DFT results

* amorphous InGaZnO4 (cooled at 3 K/ps), H atom (of a hydroxyl; nearest O at 0.987 and 2.00 Å; its O has Zn at 2.01 Å (which has 4 O), In at 2.28 Å (6 O), In at 2.30 Å (5 O)) at interstitial H (charge +1; as a hydroxyl; nearest metals Zn at 2.4 Å, In at 2.6 Å, In at 2.7 Å, Zn at 2.9 Å and Zn at 3.0 Å): r2SCAN meta-GGA (remark: such values missed their lab check, which had only other elements; a learned potential made the glass) quadrupole coupling C_Q of ²H 0.235 MHz, field-gradient asymmetry η 0.04